We ran GGA-PBEsol on a two-dimensional structure of NbMoS$_{4}$ (lattice fixed to that of NbMoSe$_{4}$) and found that its mean distance to the nearest neighbour is 2.433 Å, its height between the outermost atoms is 3.036 Å and its mean distance from the S site to its 3 nearest neighbours is 2.451 Å. When Nb$_{2}$W$_{3}$ in C2/m, No. 12 is calculated with GGA-PBEsol, the volume is 16.3 Å³/atom.